crystal; case; method; remark; result
LiNbO3-type LiTaO3; substitutional rhodium on the tantalum site (Rh(Ta)); DD-RSH-CAM; -; "distance from the Rh atom to its nearest neighbour, O (charge +3) 1.86 Å; displacement of the Rh atom from the lattice site (charge +3) 0.19 Å; distance from the Rh atom to its nearest neighbour, O (charge +2) 1.86 Å; displacement of the Rh atom from the lattice site (charge +2) 0.20 Å; distance from the Rh atom to its nearest neighbour, O (charge +1) 1.93 Å; displacement of the Rh atom from the lattice site (charge +1) 0.14 Å"
tetragonal HfO2; substitutional rhodium on the hafnium site (Rh(Hf)); DD-RSH-CAM; this charge state isn't settled; "distance from the Rh atom to its nearest neighbour, O (charge 0) 1.92 Å; displacement of the Rh atom from the lattice site (charge 0) 0.34 Å; distance from the Rh atom to its nearest neighbour, O (charge -1) 1.99 Å; displacement of the Rh atom from the lattice site (charge -1) 0.34 Å; distance from the Rh atom to its nearest neighbour, O (charge -2) 2.21 Å; displacement of the Rh atom from the lattice site (charge -2) 0.02 Å"